At the r2SCAN level, CsTaB2O6 (110) (Pmn21) (top layer O (out of BO2), then BO (out of BO2) and 2 O) shows a calculated gap at face of 3.32 eV.